DFT results

| Crystal | Space group | Theory | Energy of formation [eV/atom] |
|---|---|---|---|
| VTe₂H | R3m | r²SCAN+D3(BJ) | -0.30 |